First-principles data

Crystal	Space group	System	Functional	Remark	Fermi velocity averaged over the Fermi surface [×10⁵ m/s]
SrCu2As2	I4/mmm, No. 139	r2SCAN-optimized geometry	LAK	-	5.83
Zr2Ga	I4/mcm, No. 140	r2SCAN-optimized geometry	LAK	-	4.25
CaPdCd2	Pnma	r2SCAN structure, axes c < a < b	r²SCAN	-	5.87
B1 scandium antimonide	-	r2SCAN-optimized geometry	LAK	without dispersion, so weakly bound layers or chains may lie too far apart	7.18
TaNiP2	Pnma, No. 62	r²SCAN meta-GGA geometry, axes labelled c, a, b from longest to shortest	LAK	-	4.39
Li2AuIn	F-43m, No. 216	r2SCAN-optimized geometry	r2SCAN+SOC	-	11.2
Ni2AuSn4	R-3m, No. 166	r2SCAN-optimized geometry	HSE06	-	10.8
CaMo6S8	R-3, No. 148	r2SCAN-optimized geometry	r2SCAN+SOC	-	1.65
beta-Ta2H	C222	r2SCAN structure, axes a < b < c	HSE06	-	7.53
HfRuGe	P-62m	r2SCAN structure	r²SCAN	-	5.45
ZrPtGa	P-62m, No. 189	r2SCAN-optimized geometry	r²SCAN	-	5.89
La4Al5Br2	Cmmm, No. 65	structure optimized with r2SCAN, axes chosen so that b > a > c	HSE06	-	3.99
ScRhGe	P-62m, No. 189	r2SCAN-optimized geometry	HSE06	-	7.73
L21 ScAg2In	-	r2SCAN-optimized geometry	PBEsol	-	6.50
Lu5Pt3	P63/mcm, No. 193	r2SCAN-optimized geometry	r2SCAN+SOC	-	2.43
LiRuGa2	Fm-3m, No. 225	r2SCAN-optimized geometry	r2SCAN+SOC	-	7.99